Computed values

Compound	Symmetry	System	Method	Remark	Density of states within about 0.2 eV of the Fermi energy [states/eV per atom]
CoNi2Si6(11-20)	P-3m1, no. 164	5.7 Å thin film	WC	-	0.531
rhombohedral Sb	R-3m	-	PBEsol	doubtful	0.064